Computed values

TiNbCP (space group P-6m2) by r2SCAN meta-GGA → wavelength of the dip in reflectivity 410 nm, reflectivity at the dip 46 %
La₂Pt₃InSn₄ (space group P4̄m2, #115) by r2SCAN meta-GGA → V/N 23.5 Å³ per atom